First-principles data

Within r²SCAN+U, Ho2Mn2O7 in P21 is found to have a compression modulus of 191 GPa.
HgPdTe18Zn17 in Pmn21 was studied in r²SCAN, where its compression modulus equals 49 GPa.
Within r²SCAN+U, NiO4Rh2 in Imma is found to have a compression modulus of 192 GPa.
Within r²SCAN, LaYMgTeSe3 in Pnma is found to have a compression modulus of 47 GPa.
Ag2Lu11O36Y11 in P1 was studied in r²SCAN, where its compression modulus equals 145 GPa.
AlSi3W2 in P4mm was studied in r²SCAN, where its compression modulus equals 217 GPa.
Within r²SCAN+rVV10, CaHfSe6Y2 in Pmn21 is found to have a compression modulus of 73 GPa.
ClO3PbV in Pnma was studied in r²SCAN+rVV10, where its compression modulus equals 50 GPa.
Ba5KNb8O26Tl in C2/m was studied in r²SCAN, where its compression modulus equals 61 GPa.
As18H16S22 in P-1 was studied in r²SCAN+rVV10, where its compression modulus equals 10 GPa.
BLaO3 in P213 was studied in r²SCAN, where its compression modulus equals 112 GPa.
Within r²SCAN+rVV10, FNTh in R-3m is found to have a compression modulus of 133 GPa.
Within r²SCAN, Al12C3N8 in R3m is found to have a compression modulus of 194 GPa.
Pd27Sn27Zr26 in F-43m was studied in r²SCAN, where its compression modulus equals 125 GPa.
F3H4MgN in I4/mcm was studied in r²SCAN, where its compression modulus equals 75 GPa.
Within r²SCAN+rVV10, Au3Ba8Pd2 in C2/m is found to have a compression modulus of 17 GPa.
Within r²SCAN, AuC2V3 in P63/mmc is found to have a compression modulus of 222 GPa.
Within r²SCAN+rVV10, Li2S16Si4V7 in P1 is found to have a compression modulus of 65 GPa.
Within r²SCAN+U, NiMn4O5 in I4/m is found to have a compression modulus of 169 GPa.
AlF31Mg3OZn12 in P1 was studied in r²SCAN+rVV10, where its compression modulus equals 112 GPa.
CsNi10Sn2Te4 in P4/mmm was studied in r²SCAN+rVV10, where its compression modulus equals 39 GPa.
MnO6Ti3 in R3 was studied in r²SCAN, where its compression modulus equals 204 GPa.
Within r²SCAN, TaNi4Be in I4/mmm is found to have a compression modulus of 228 GPa.
Be3N4W in P63mc was studied in r²SCAN, where its compression modulus equals 196 GPa.